First-principles data

According to ωB97M-V/SMD//B3LYP-D4, the first transition state in the aqueous cleavage of the Ge-Ge bond of Ge(SiH3)2(OH)-GeH3 (a cluster model of SiGe) by HF2⁻ (3 further explicit waters, etchant at 1 mol/L, direct path with no adduct; at this point: Ge-F forms and Ge-Ge breaks) has a WBI(Ge–Ge_leaving) of 0.15, an IAO charge on the central Ge atom of 0.84 e, an IAO atomic charge on the departing Ge atom of -0.38 e and a Ge-F Wiberg bond order (forming bond) of 0.52. According to HSE06 on r2SCAN geometries, an O atom (bonded to 2 In and 1 Ga; 3.24 Å from the defect) at an O vacancy (charge +2; the missing O was bonded to 1 In and 2 Ga; nearest metals Ga at 1.6 Å, Ga at 2.1 Å, In at 2.3 Å, In at 3.3 Å and Zn at 3.6 Å) in amorphous InGaZnO4 (cooled at 270 K/ps) (remark: such values missed their lab check; a learned potential made the glass; includes a lasting rearrangement of the glass) has an oxygen-17 quadrupolar coupling C_Q of 5.96 MHz. According to HSE06, a Si dangling bond (backed by three Si, a model of the Pb1 centre) near the interface of (001) silicon with a SiO2 overlayer (in the silicon, 0.7 Å away from interface 2) (remark: one site in one model) has a total spin magnetic moment (q = -1) of 0.00 Bohr magnetons, a Si–Si bond length, the shortest bond of the Si atom, in charge state -1 of 2.352 Å and an IAO charge of the Si atom, charge state -1 of -0.40 e. At the r2SCAN+rVV10//rev-vdW-DF2 level, an adlayer of CH3 on W(110) (1.14 nm² cell) shows a ΔE_ads per adsorbate (mean, 0.9 nm^-2, negative = exothermic) of -2.76 eV, a ΔE_ads per adsorbate (mean, 3.5 nm^-2, negative = exothermic) of -2.75 eV, a ΔE_ads per adsorbate (mean, 5.3 nm^-2, negative = exothermic) of -2.64 eV, a ΔE_ads per adsorbate (mean, 7.0 nm^-2, negative = exothermic) of -2.42 eV, a ΔE_ads per adsorbate (mean, 8.8 nm^-2, negative = exothermic) of -2.24 eV and a ΔE_ads per adsorbate (mean, 10.5 nm^-2, negative = exothermic) of -2.00 eV. According to r2SCAN on r2SCAN+rVV10 geometries, a surface O atom (bonded to H and Si, and to Al of the adsorbate; donating an H bond to O; 1.3 Å below the adsorbate-free surface's top heavy atom) beside intact adsorbed AlEt3 on amorphous SiO2 with 4.1 OH groups/nm² (coverage 0.69 × 10¹⁴ cm⁻²) (remark: one small patch, and a learned potential made the glass; the surface is metastable, as it has a lower form; at best metastable, as a reacted form is lower) has a ground-state partial charge on O from Bader analysis of -1.55 e and a Bader atomic charge q(O) in the core-hole final state, hole charge counted of -0.93 e. At the CCSD(T)//PBE0-D3(BJ) level, the gas-phase reaction CdBr → Cd + Br shows a bond dissociation enthalpy, ΔH_298 of 133.0 kJ mol⁻¹. At the B2GP-PLYP-D3(BJ)//ωB97X-D3(BJ) level, the gas-phase dissociative electron attachment e⁻ + GaMeBr2 → GaMeBr⁻ + Br (remark: not checked against measurements) shows a thermochemical threshold Eth(0 K) of 1.86 eV. According to r2SCAN, Ru at an interstitial site in α-aluminum oxide (in the q = +2 charge state) has an average Bader charge of 6 O atoms 2.0 Å from the defect center of -1.54 e, an average Bader charge of 2 Al atoms 2.3 Å from the defect center of 2.48 e, an average Bader charge of 6 Al atoms 2.9 Å from the defect center of 2.51 e and a net Bader charge of one oxygen atom located 3.3 Å from the centre of the defect of -1.67 e.